* tetragonal Mg4CdIn3 (P4/mmm): r2SCAN electronic density of states at the Fermi level N(EF) 0.40 per eV per atom
* monoclinic Ba4PdAu2 (C2/m): r2SCAN electronic density of states at the Fermi level N(EF) 0.60 per eV per atom
* tetragonal HfPdAu (P4/nmm): r2SCAN electronic density of states at the Fermi level N(EF) 0.31 per eV per atom
* hexagonal Sc2NiP2 (P63/mmc): r2SCAN electronic density of states at the Fermi level N(EF) 0.35 per eV per atom
* cubic Pd4In3Sn (Im-3m): r2SCAN electronic density of states at the Fermi level N(EF) 0.27 per eV per atom
* trigonal Zr3N2 (P-3m1): r2SCAN electronic density of states at the Fermi level N(EF) 0.50 per eV per atom
* tetragonal Sr2MgAl3Ge4 (P-4m2): r2SCAN electronic density of states at the Fermi level N(EF) 0.27 per eV per atom
* monoclinic NiCr11S16 (C2/m): r2SCAN electronic density of states at the Fermi level N(EF) 0.22 per eV per atom
* orthorhombic Au3Ga (Cmcm): r2SCAN electronic density of states at the Fermi level N(EF) 0.23 per eV per atom
* Ti4AgN2 (Cmcm): r2SCAN electronic density of states at the Fermi level N(EF) 0.44 per eV per atom
* orthorhombic Pd5Bi6 (Immm): r2SCAN electronic density of states at the Fermi level N(EF) 0.42 per eV per atom
* monoclinic Ag5Ga2Al4 (C2/m): r2SCAN electronic density of states at the Fermi level N(EF) 0.30 per eV per atom